First-principles data

When an In atom (with a share of the trapped electrons; neighbours O at 2.18, 2.22, 2.25, 2.25 and 2.34 Å; nearest metal In at 3.04 Å; 5.46 Å from the defect) at interstitial H (charge -1; as a hydroxyl; nearest metals Zn at 2.6 Å, Zn at 2.7 Å, In at 2.7 Å, In at 2.9 Å and Zn at 3.4 Å) in am-InGaZnO4 is calculated with LAK on r2SCAN geometries (remark: such values missed their lab check, which had only other elements; a learned potential made the glass; it may ionize in a larger cell; metals trap two of the electrons, and in HSE06 such forms are almost never as stable as charge +1), the quadrupole coupling constant C_Q of ¹¹⁵In is 162 MHz and the quadrupole asymmetry parameter η is 0.35.
We ran r²SCAN on an In atom (bonded to 5 O at 2.07 to 2.19 Å) in amorphous In-Ga oxide (In:Ga = 3:1) (defect-free, quenched sample 3) (remark: such values missed their lab check, which had only other elements; a learned potential made the glass) and found that its quadrupole coupling constant C_Q of ¹¹⁵In is 254 MHz and its quadrupole asymmetry parameter η is 0.30.
We ran r²SCAN on an In atom (bonded to 5 O; to 6 O without the defect; 2.48 Å from the defect) at an O vacancy (charge 0; the missing O was bonded to 4 In; nearest metals In at 1.6 Å, In at 1.8 Å, In at 2.4 Å, In at 2.5 Å and In at 3.7 Å) in am-In2O3 (remark: such values missed their lab check, which had only other elements; a learned potential made the glass) and found that its quadrupole coupling constant C_Q of ¹¹⁵In is -276 MHz and its quadrupole asymmetry parameter η is 0.21.
When an In atom (bonded to 5 O; 3.08 Å from the defect) at interstitial H (charge +1; as a hydroxyl; nearest metals In at 2.5 Å, Zn at 2.7 Å, In at 2.8 Å, Ga at 2.9 Å and In at 3.1 Å) in amorphous mixed oxide of indium, gallium and zinc in the atomic proportions 2:1:2 is calculated with r²SCAN (remark: such values missed their lab check, which had only other elements; a learned potential made the glass), the quadrupole coupling constant C_Q of ¹¹⁵In is 173 MHz and the quadrupole asymmetry parameter η is 0.71.
We ran LAK on r2SCAN geometries on an In atom (with a share of the trapped electrons; neighbours O at 2.14, 2.15, 2.21 and 2.41 Å; nearest metal Ga at 2.67 Å; 1.85 Å from the defect) at an O vacancy holding one H (charge -1; as H on metal; the missing O was bonded to 2 In and 1 Ga; nearest metals Ga at 1.6 Å, In at 1.9 Å, In at 2.3 Å, In at 3.2 Å and Zn at 3.3 Å) in amorphous mixed oxide of indium, gallium and zinc in the atomic proportions 1:2:1 (remark: such values missed their lab check, which had only other elements; a learned potential made the glass; metals trap two of the electrons, and in HSE06 such forms are almost never as stable as charge +1) and found that its quadrupole coupling constant C_Q of ¹¹⁵In is -304 MHz and its quadrupole asymmetry parameter η is 0.22.
We ran HSE06 on r2SCAN geometries on an In atom (bonded to 6 O; 3.81 Å from the defect) at an O vacancy holding one H (charge +1; as H on metal; the missing O was bonded to 2 In, 1 Ga and 1 Zn; nearest metals Zn at 2.0 Å, In at 2.1 Å, Ga at 2.3 Å, In at 2.5 Å and Zn at 3.2 Å) in amorphous mixed oxide of indium, gallium and zinc in the atomic proportions 3:1:2 (remark: such values missed their lab check, which had only other elements; a learned potential made the glass) and found that its quadrupole coupling constant C_Q of ¹¹⁵In is -144 MHz.
We ran LAK on r2SCAN geometries on an In atom (bonded to 5 O; to 4 O without the defect; 3.73 Å from the defect) at an O vacancy holding one H (charge +1; as H on metal; the missing O was bonded to 4 In; nearest metals In at 2.0 Å, In at 2.1 Å, In at 2.2 Å, In at 2.8 Å and In at 3.7 Å) in amorphous mixed oxide of indium, gallium and zinc in the atomic proportions 4:1:1 (remark: such values missed their lab check, which had only other elements; a learned potential made the glass) and found that its quadrupole coupling constant C_Q of ¹¹⁵In is 205 MHz.